First-principles data

* WTa2S5Se [Cm], tellurium replacing sulfur (site 3 of 3), 1 in 20: optB88-vdW (remark: doubtful: it includes the strain energy of another functional's geometry) energy of substitution 1.72 eV
* CuAgSr6 [P-31c]: r2SCAN meta-GGA lattice parameter along the a axis 7.646 Å, c-axis lattice parameter 14.55 Å
* Zn4Cu4Rh4ZrHf3 [I222]: r2SCAN meta-GGA formation energy from the elements -0.47 eV/atom
* Sr2ScO3F [P4/nmm]: r²SCAN+D3(BJ)-ATM calculated direct band gap 4.545 eV